DFT results

According to HSE06, a (001)-oriented surface of tetragonal WPtAu in #129 (12.3 Å thick film) (remark: doubtful) has a work function of 5.04 eV.